DFT results

* trigonal potassium silver palladium chloride (K₃Ag₂PdCl₉) [P-3m1, no. 164]: r²SCAN+rVV10 mean atomic volume 25 Å³/atom
* Ti3Ni2Al3 [P-62m]: DFT-r2SCAN mean atomic volume 15 Å³/atom
* tetragonal lanthanum yttrium tin nitride (La₂YSnN) [P4/mmm, no. 123]: r²SCAN+rVV10 mean atomic volume 25 Å³/atom
* Ra2YPuO6 [Fm-3m]: DFT-r2SCAN mean atomic volume 17 Å³/atom
* tetragonal Hf₂ZrNi₉ intermetallic [P4/mmm, no. 123]: DFT-r2SCAN mean atomic volume 13 Å³/atom
* triclinic C₁₃H₁₂Br₂N₂Zn [P-1, no. 2]: r²SCAN+rVV10 mean atomic volume 11 Å³/atom
* trigonal Nb₄Al₂CN [P-3m1, no. 164]: DFT-r2SCAN mean atomic volume 14 Å³/atom
* La3FeWO6S3 [P63/m]: DFT-r2SCAN mean atomic volume 15 Å³/atom